RPBE gives MeNH2 adsorbed on bare W(110) (adsorbed as the whole molecule, 0.88 per square nanometre) a closest bonding distance of adsorbate N to surface W of 2.34 Å.